Simulation summary

InGa3NAs3 [Cm, no. 8] / r²SCAN / ⟨dNN⟩ for Ga: 2.185 Å / ⟨dNN⟩ for In: 2.177 Å
ordered MgAl0.5Ga0.5AsO [Pc, no. 7] / r²SCAN / ⟨dNN⟩ for Ga: 1.979 Å / ⟨dNN⟩ for Al: 1.822 Å
In2Ga4NP4As [P1, no. 1] / r²SCAN / ⟨dNN⟩ for Ga: 2.151 Å
Al3Ga2NPAs3 [Cm, no. 8] / r²SCAN / ⟨dNN⟩ for Ga: 2.076 Å / ⟨dNN⟩ for Al: 2.200 Å
ordered Al0.5Ga1.5STe2 [P1, no. 1] / r²SCAN (remark: doubtful: two programs disagree under PBEsol) / ⟨dNN⟩ for Ga: 2.230 Å